CoNb₂S₄ (Pnnm) | DFT-r2SCAN | free-carrier plasma frequency 0.84 eV | rms band velocity at the Fermi level 1.55 ×10⁵ m/s | resistivity–mean free path product (ρλ) 123 ×10⁻¹⁶ Ω m² | ω_p,min 0.72 eV | largest intraband plasma frequency 1.02 eV | ρλ along the most favorable axis 85.4 ×10⁻¹⁶ Ω m²
C₅H₁₂N₈O₈ (I4̄) | r2SCAN+rVV10 | energy offset between the first and second valence bands 0.00 eV
Ta₆MnAl (Pm3̄) | DFT-r2SCAN | m(Ta) -0.19 Bohr magnetons | m(Mn) 3.00 Bohr magnetons
Cs₂USBr₅ (I4mm) | r2SCAN+U | abs(C_Q) for S 1.75 MHz | highest NQR transition frequency for S 0.877 MHz